Calculated properties

* Ba3Tb2IrO9 (P-3m1): r2SCAN net non-4f magnetic moment 0.00 μB per formula unit
* Nd2Co3Ge5 (Ibam): r2SCAN net non-4f magnetic moment 0.91 μB per formula unit, magnetisation excluding the 4f contribution 0.063 T, percentage spin polarisation at E_F without 4f moments -12
* Tl3Ho3US8 (R-3m): r2SCAN+rVV10 net non-4f magnetic moment 0.00 μB per formula unit
* tetragonal ZnFe13Pr6 (I4/mcm, #140): r2SCAN net non-4f magnetic moment 0.00 μB per formula unit
* rhombohedral V4Mn3NdO12 (R-3, #148): r2SCAN+U net non-4f magnetic moment 20.00 μB per formula unit, magnetisation excluding the 4f contribution 1.12 T
* hexagonal FeDy6Sb2 (P-62m, #189): r2SCAN+rVV10 net non-4f magnetic moment 0.31 μB per formula unit, magnetisation excluding the 4f contribution 0.015 T, percentage spin polarisation at E_F without 4f moments -29
* orthorhombic MoPr3O7 (P212121, #19): r2SCAN+U net non-4f magnetic moment 0.00 μB per formula unit
* orthorhombic In4Pd2Tb5 (Pbam, #55): r2SCAN net non-4f magnetic moment 0.26 μB per formula unit, magnetisation excluding the 4f contribution 0.011 T, percentage spin polarisation at E_F without 4f moments 9
* Pr6Fe13Sb (I4/mcm): r2SCAN net non-4f magnetic moment 0.00 μB per formula unit
* tetragonal SnFe13Pr6 (I4/mcm, #140): r2SCAN net non-4f magnetic moment 0.00 μB per formula unit
* Pr21Fe8C12Bi7 (Fm-3m): r2SCAN net non-4f magnetic moment 0.00 μB per formula unit
* orthorhombic TbNiSO7H3 (P212121, #19): r2SCAN+U net non-4f magnetic moment 2 μB per formula unit, magnetisation excluding the 4f contribution 0.17 T
* trigonal TbFe3B4O12 (P3121, #152): r2SCAN+U net non-4f magnetic moment 0.00 μB per formula unit
* BaSmFe2O5 (P4/mmm): r2SCAN+U net non-4f magnetic moment 0.00 μB per formula unit
* orthorhombic FeEr2C4 (Ibam, #72): r2SCAN net non-4f magnetic moment 0.00 μB per formula unit
* orthorhombic Mo4Sm4O11 (Pbam, #55): r2SCAN+U net non-4f magnetic moment 0.00 μB per formula unit
* Pr5Tl3 (I4/mcm): r2SCAN net non-4f magnetic moment 0.45 μB per formula unit, magnetisation excluding the 4f contribution 0.020 T, percentage spin polarisation at E_F without 4f moments 18
* tetragonal In5CoNd (P4/mmm, #123): r2SCAN net non-4f magnetic moment 0.00 μB per formula unit
* tetragonal NpNdO2I2 (P4mm, #99): r2SCAN+rVV10 net non-4f magnetic moment 0.00 μB per formula unit
* hexagonal GaMnDy (P-62m, #189): r2SCAN net non-4f magnetic moment 0.00 μB per formula unit
* Tb5V2O12 (P-1): r2SCAN+U net non-4f magnetic moment 0.00 μB per formula unit
* rhombohedral NpPrO4 (R-3m, #166): r2SCAN net non-4f magnetic moment 2 μB per formula unit, magnetisation excluding the 4f contribution 0.28 T
* monoclinic USm2Rb2S6 (C2/m, #12): r2SCAN+rVV10 net non-4f magnetic moment 0.00 μB per formula unit
* ErHg2 (P6/mmm): r2SCAN net non-4f magnetic moment 0.20 μB per formula unit, magnetisation excluding the 4f contribution 0.033 T, percentage spin polarisation at E_F without 4f moments 19
* trigonal FeDyTeO6 (P-31c, #163): r2SCAN+U net non-4f magnetic moment 0.00 μB per formula unit
* orthorhombic GaCoTb (Pnma, #62): r2SCAN net non-4f magnetic moment 0.00 μB per formula unit
* orthorhombic ReHo3O7 (C2221, #20): r2SCAN net non-4f magnetic moment 0.00 μB per formula unit